DFT results

Formula  Method  Result
Ca electrode on GaAs(110) with a spacer of MgS 3 planes thick  Ours   (PBE)  n-type Schottky barrier height 0.780 eV; midgap state density (log10) 12.62 per eV and cm²; work of separation 1.24 J m-2
Al overlayer separated from the (110) face of GaP by 1 silicon planes  Ours   (r²SCAN)  n-type Schottky barrier height 1.60 eV
Zr3Si5/Si interface with 1/3 ML Ga in plane 2 and a doping concentration of 3 × 10²⁰ cm⁻³  Ours   (r²SCAN)  n-type Schottky barrier height 0.220 eV; E_F depth into the slab bands 0.00 eV; log₁₀ of the contact resistivity for p-type doping -8.46 Ω cm²
Sc3Si5 on Si, doped to 3 × 10²⁰ cm⁻³  PBEsol interface lineup with HSE06 bulk band edges including spin-orbit coupling  n-type Schottky barrier height 0.328 eV
Pt-first type-A NiSi2 contact to 2 × 10²⁰ cm⁻³ doped Si  VASP (PBE)  n-type Schottky barrier height 0.400 eV; E_F depth into the slab bands 0.00 eV; log₁₀ of the contact resistivity for p-type doping -8.80 Ω cm²
La electrode on InP(110) with a spacer of MgS 2 planes thick  Ours   (r²SCAN)  n-type Schottky barrier height 1.02 eV
Pt electrode on GaP(110) with a spacer of BeTe 3 planes thick  Ours   (PBE)  n-type Schottky barrier height 1.96 eV; midgap state density (log10) 13.21 per eV and cm²; work of separation 0.199 J m-2; Fermi-level pinning factor S 0.33
CoSi2 on Si, type B, 1/3 P in plane 0, doped to 3 × 10²⁰ cm⁻³  Ours   (PBE)  n-type Schottky barrier height 0.422 eV; work of separation 2.44 J m-2; E_F depth into the slab bands 0.00 eV; log₁₀ of the contact resistivity for p-type doping -9.02 Ω cm²